Simulation summary

r²SCAN + SOC predicts that n-type carriers in Cs(NH3)NH2 (space group No. 62) has a thermoelectric power at 900 K and a carrier density of 1e+18 cm⁻³ of -526 μV/K, a thermoelectric power at 900 K and a carrier density of 1e+19 cm⁻³ of -329 μV/K and a thermoelectric power at 900 K and a carrier density of 1e+20 cm⁻³ of -150 μV/K.
r²SCAN + SOC gives n-type carriers in antiperovskite Ba3SnO (remark: The undoped crystal's own electrons and holes change the coefficient by 10 μV/K or more up to 10¹⁹ per cm³ at 300 K, up to 10²⁰ at 600 K and up to 10²⁰ at 900 K, and the second set's often at heavier doping and lower temperature too. Those values, of which some even have their sign reversed, hang on the overlap, and on giving electrons and holes the same relaxation time. r2SCAN can close a real gap. HSE06 gives these bands a gap of 0.04 eV) a thermoelectric power at 900 K and a carrier density of 1e+18 cm⁻³ of 37 μV/K, a thermoelectric power at 900 K and a carrier density of 1e+19 cm⁻³ of 27 μV/K, a thermoelectric power at 900 K and a carrier density of 1e+20 cm⁻³ of -65 μV/K and a thermoelectric power at 900 K and a carrier density of 1e+21 cm⁻³ of -112 μV/K.
r²SCAN + SOC gives n-type carriers in Te2Se (space group No. 186) (remark: The undoped crystal's own electrons and holes change the coefficient by 10 μV/K or more up to 10¹⁹ per cm³ at 600 K and up to 10²⁰ at 900 K, and the second set's often at heavier doping and lower temperature too. Those values hang on the gap, and on giving electrons and holes the same relaxation time. r2SCAN usually makes a gap too narrow. HSE06 gives these bands a gap of 0.41 eV) a thermoelectric power at 900 K and a carrier density of 1e+18 cm⁻³ of -42 μV/K, a thermoelectric power at 900 K and a carrier density of 1e+19 cm⁻³ of -110 μV/K, a thermoelectric power at 900 K and a carrier density of 1e+20 cm⁻³ of -190 μV/K and a thermoelectric power at 900 K and a carrier density of 1e+21 cm⁻³ of -74 μV/K.
r²SCAN + SOC gives n-type carriers in BaLa2O4 (space group No. 227) a thermoelectric power at 900 K and a carrier density of 1e+18 cm⁻³ of -594 μV/K, a thermoelectric power at 900 K and a carrier density of 1e+19 cm⁻³ of -398 μV/K, a thermoelectric power at 900 K and a carrier density of 1e+20 cm⁻³ of -222 μV/K and a thermoelectric power at 900 K and a carrier density of 1e+21 cm⁻³ of -117 μV/K.
r²SCAN + SOC predicts that holes in C4H7ClN2Na2O4S (space group No. 74) has a thermoelectric power at 900 K and a carrier density of 1e+18 cm⁻³ of 732 μV/K, a thermoelectric power at 900 K and a carrier density of 1e+19 cm⁻³ of 533 μV/K, a thermoelectric power at 900 K and a carrier density of 1e+20 cm⁻³ of 334 μV/K and a thermoelectric power at 900 K and a carrier density of 1e+21 cm⁻³ of 131 μV/K.
r²SCAN + SOC predicts that n-type carriers in LaAuO3 (space group No. 57) has a thermoelectric power at 900 K and a carrier density of 1e+18 cm⁻³ of -816 μV/K, a thermoelectric power at 900 K and a carrier density of 1e+19 cm⁻³ of -618 μV/K, a thermoelectric power at 900 K and a carrier density of 1e+20 cm⁻³ of -420 μV/K and a thermoelectric power at 900 K and a carrier density of 1e+21 cm⁻³ of -228 μV/K.
HSE06 + SOC predicts that n-type carriers in LiBiO2 (space group No. 72) has a thermoelectric power at 900 K and a carrier density of 1e+18 cm⁻³ of -674 μV/K, a thermoelectric power at 900 K and a carrier density of 1e+19 cm⁻³ of -476 μV/K, a thermoelectric power at 900 K and a carrier density of 1e+20 cm⁻³ of -279 μV/K and a thermoelectric power at 900 K and a carrier density of 1e+21 cm⁻³ of -94 μV/K.
r²SCAN + SOC gives holes in ordered Hg0.5Zn0.5Te (space group No. 31) (remark: The undoped crystal's own electrons and holes change the coefficient by 10 μV/K or more up to 10¹⁸ per cm³ at 600 K and up to 10¹⁹ at 900 K, and the second set's often at heavier doping and lower temperature too. Those values, of which some even have their sign reversed, hang on the gap, and on giving electrons and holes the same relaxation time. r2SCAN usually makes a gap too narrow. HSE06 gives these bands a gap of 0.69 eV) a thermoelectric power at 900 K and a carrier density of 1e+18 cm⁻³ of -85 μV/K, a thermoelectric power at 900 K and a carrier density of 1e+19 cm⁻³ of 305 μV/K, a thermoelectric power at 900 K and a carrier density of 1e+20 cm⁻³ of 213 μV/K and a thermoelectric power at 900 K and a carrier density of 1e+21 cm⁻³ of 71 μV/K.
HSE06 + SOC predicts that n-type carriers in Mg6ZrO8 (space group No. 225) has a thermoelectric power at 900 K and a carrier density of 1e+18 cm⁻³ of -528 μV/K, a thermoelectric power at 900 K and a carrier density of 1e+19 cm⁻³ of -332 μV/K and a thermoelectric power at 900 K and a carrier density of 1e+20 cm⁻³ of -149 μV/K.
r²SCAN + SOC predicts that holes in Sr3GeO5 (space group No. 130) has a thermoelectric power at 900 K and a carrier density of 1e+18 cm⁻³ of 874 μV/K, a thermoelectric power at 900 K and a carrier density of 1e+19 cm⁻³ of 676 μV/K, a thermoelectric power at 900 K and a carrier density of 1e+20 cm⁻³ of 478 μV/K and a thermoelectric power at 900 K and a carrier density of 1e+21 cm⁻³ of 278 μV/K.
r²SCAN + SOC predicts that n-type carriers in zinc-blende CdSe has a thermoelectric power at 900 K and a carrier density of 1e+18 cm⁻³ of -350 μV/K and a thermoelectric power at 900 K and a carrier density of 1e+19 cm⁻³ of -171 μV/K.
HSE06 + SOC predicts that electrons in NaSn2(PO4)3 (space group R-3) has a thermoelectric power at 900 K and a carrier density of 1e+18 cm⁻³ of -548 μV/K, a thermoelectric power at 900 K and a carrier density of 1e+19 cm⁻³ of -351 μV/K and a thermoelectric power at 900 K and a carrier density of 1e+20 cm⁻³ of -167 μV/K.